Calculated properties

When the Σ59 (7-13)[11-2] symmetric tilt grain boundary in CsCl-type RhAl is calculated with r²SCAN, the shortest aluminum-aluminum distance is 2.58 Å, the minimum Al-Rh internuclear distance is 2.40 Å and the shortest rhodium-rhodium distance is 2.49 Å.
When the Σ3 (112)[1-10] symmetric tilt grain boundary in fcc Al is calculated with r²SCAN, the shortest aluminum-aluminum distance is 2.70 Å.
When Al substituting for Sc at the Σ11 (113)[1-10] symmetric tilt grain boundary in L12 Al3Sc (solute coverage 0.9 atoms/nm²) is calculated with r²SCAN, the shortest aluminum-aluminum distance is 2.74 Å, the minimum Al-Sc internuclear distance is 2.80 Å, the Bader charge on the aluminum solute is -0.06 e and the extra boundary-normal displacement of the grains compared with the clean boundary (positive = expansion) is -0.05 Å.
When the Σ37 (610)[001] symmetric tilt grain boundary in CsCl-type NiAl is calculated with r²SCAN, the shortest aluminum-aluminum distance is 2.56 Å, the minimum Al-Ni internuclear distance is 2.38 Å and the shortest nickel-nickel distance is 2.35 Å.
When rhombohedral aluminum carbide is calculated with rev-vdW-DF2, the closest Al–Al separation is 2.671 Å, the shortest aluminum-carbon distance is 1.924 Å and the closest C–C separation is 3.170 Å.
When the Σ39 (752)[-111] symmetric tilt grain boundary in CsCl-type IrAl is calculated with r²SCAN, the shortest aluminum-aluminum distance is 2.64 Å, the minimum Al-Ir internuclear distance is 2.41 Å and the shortest iridium-iridium distance is 2.73 Å.
When Pt2Al [Pnma] is calculated with rev-vdW-DF2, the closest Al–Al separation is 3.346 Å, the shortest aluminum-platinum distance is 2.554 Å and the closest Pt–Pt separation is 2.798 Å.